Computed values

When a (001) film of PtFe2 (t ≈ 11 Å, outermost Fe atoms replaced with Cu) is calculated with DFT-PBEsol (remark: doubtful), the electronic DOS in a window of about ±0.2 eV centered on the Fermi energy is 0.681 states/eV per atom and the degree of spin polarisation around E_F is -62.95 %.
We ran DFT-PBEsol on the (100) surface plane of RuTi2Si2 (P4/mbm) (6.1 Å slab) and found that its electronic DOS in a window of about ±0.2 eV centered on the Fermi energy is 0.700 states/eV per atom.
We ran DFT-PBEsol on the (10-11) surface plane of SnPd6La2 (P-3m1) (11.6 Å slab) and found that its electronic DOS in a window of about ±0.2 eV centered on the Fermi energy is 0.520 states/eV per atom.
We ran rev-vdW-DF2 on a sheet of PtCoSe4 (C2/m) (1 monolayer) and found that its electronic DOS in a window of about ±0.2 eV centered on the Fermi energy is 0.798 states/eV per atom.
We ran mBEEF on the (10-10) surface plane of Al3RhRu2 (P-3m1) (7.3 Å slab) and found that its electronic DOS in a window of about ±0.2 eV centered on the Fermi energy is 0.514 states/eV per atom.
We ran DFT-r2SCAN on the (10-11) surface plane of In4Rh2Ir (R-3m) (11.5 Å slab) and found that its electronic DOS in a window of about ±0.2 eV centered on the Fermi energy is 0.576 states/eV per atom.
When HfTa2Mn3 (P4/mmm) is calculated with DFT-PBEsol, the electronic DOS in a window of about ±0.2 eV centered on the Fermi energy is 0.729 states/eV per atom, the degree of spin polarisation around E_F is -10.78 %, the G_Hill is 97.39 GPa, the VRH Young's modulus is 255.5 GPa, the single-crystal elastic constant C11 is 431.2 GPa and the single-crystal elastic constant C12 is 130.4 GPa.
When the (10-10) surface plane of Sc2MgN (P63/mmc) (11.1 Å slab) is calculated with DFT (LDA), the electronic DOS in a window of about ±0.2 eV centered on the Fermi energy is 0.850 states/eV per atom.
When the (11-20) surface plane of CoFe2 (P-6m2) (3.6 Å slab) is calculated with HSEsol (remark: doubtful: the cells may differ in a second way, such as a distortion that only some of them made, so their differences needn't come from the stated change), the electronic DOS in a window of about ±0.2 eV centered on the Fermi energy is 0.324 states/eV per atom and the degree of spin polarisation around E_F is -20.26 %.
We ran DFT-r2SCAN on the (001) surface plane of Au2Sr3Ge2 (C2/m) (7.2 Å slab) and found that its electronic DOS in a window of about ±0.2 eV centered on the Fermi energy is 0.705 states/eV per atom.
When the (100) surface plane of cobalt digermanide (C2/m) (7.2 Å slab) is calculated with DFT-r2SCAN, the electronic DOS in a window of about ±0.2 eV centered on the Fermi energy is 0.518 states/eV per atom.
When the (10-10) surface plane of cobalt (P6/mmm) (11.2 Å slab) is calculated with DFT-PBEsol, the electronic DOS in a window of about ±0.2 eV centered on the Fermi energy is 0.876 states/eV per atom, the degree of spin polarisation around E_F is -64.17 % and the largest on-site spin moment is 1.821 μ_B.
We ran vdW-DF2 on a (100) film of In4Cu2Au (thickness t ≈ 11 Å (ordered-cell indices), Sn substitution at the outermost In sites) and found that its electronic DOS in a window of about ±0.2 eV centered on the Fermi energy is 0.438 states/eV per atom.
We ran DFT-r2SCAN on a (100) film of Zn5Ag4 (t_film ≈ 8 Å, surface ∥ parent {110}_cubic, outermost Ag → Mg) (remark: doubtful) and found that its electronic DOS in a window of about ±0.2 eV centered on the Fermi energy is 0.320 states/eV per atom.
We ran BLYP on SrPdP (I41md) and found that its electronic DOS in a window of about ±0.2 eV centered on the Fermi energy is 0.454 states/eV per atom.
When a (100) film of Cd2Cu9Ca (t ≈ 8 Å, outermost Cd atoms replaced with Hg) is calculated with DFT-PBEsol, the electronic DOS in a window of about ±0.2 eV centered on the Fermi energy is 0.376 states/eV per atom.
We ran DFT-r2SCAN on Mg3HfPd4 (P4/mmm) and found that its electronic DOS in a window of about ±0.2 eV centered on the Fermi energy is 0.462 states/eV per atom.
We ran DFT (LDA) on the (001) surface plane of NbTi (P4/nmm) (19.3 Å slab) and found that its electronic DOS in a window of about ±0.2 eV centered on the Fermi energy is 1.584 states/eV per atom.
When the (100) surface of Mg4RhNi (I422) (6.2 Å film) is calculated with DFT-HSE06 (remark: doubtful), the electronic DOS in a window of about ±0.2 eV centered on the Fermi energy is 0.333 states/eV per atom.
We ran DFT-PBEsol on the (11-20) surface plane of Cu4Pt3 (R3m) (6.7 Å slab) and found that its electronic DOS in a window of about ±0.2 eV centered on the Fermi energy is 0.842 states/eV per atom.
When the (100) surface plane of InCu3Se4 (I-42m) (11.2 Å slab) is calculated with HISS, the electronic DOS in a window of about ±0.2 eV centered on the Fermi energy is 0.374 states/eV per atom.
When the (10-10) surface plane of InAuLu (P-62m) (6.7 Å slab) is calculated with DFT-PBEsol (remark: doubtful), the electronic DOS in a window of about ±0.2 eV centered on the Fermi energy is 0.696 states/eV per atom.
We ran DFT-r2SCAN on a (010) film of Fe2Ti4As3 (~11 Å thick ({10-10} of the parent hexagonal lattice), outermost Ti replaced by Nb) and found that its electronic DOS in a window of about ±0.2 eV centered on the Fermi energy is 0.483 states/eV per atom, its degree of spin polarisation around E_F is -23.15 % and its largest on-site spin moment is 2.793 μ_B.
When Sc4ZrPd5 (P4/mmm) is calculated with SG4, the electronic DOS in a window of about ±0.2 eV centered on the Fermi energy is 0.790 states/eV per atom.